Q: What does PBEsol give for ordered In0.8Ga0.2Sb (No. 44)?
A: The Debye temperature from elastic constants is 203.0 K.

Task: estimate the PBEsol result for AgInCl3Br (P1).
Answer: Debye temperature from elastic constants 84.62 K

Task: estimate the SevenNet-0 (machine-learned potential) result for CdPb2SeS2 (No. 15).
Answer: Debye temperature from elastic constants 183.0 K

Task: estimate the r²SCAN result for Pt5Al3 (Cmmm).
Answer: Debye temperature from elastic constants 319.7 K

Q: What does PBEsol give for Zn4HgMg3Se8 (No. 156)?
A: The Debye temperature from elastic constants is 225.4 K.

Task: estimate the PET-OMAD-S (machine-learned potential) result for ordered Ge0.4Sn0.6 (No. 74).
Answer: Debye temperature from elastic constants 212.4 K

Q: What does PBEsol give for FrK3Cl4 (Cmmm)?
A: The Debye temperature from elastic constants is 173.2 K.

Task: estimate the LDA result for Sr3Se2Te (No. 164).
Answer: Debye temperature from elastic constants 252.8 K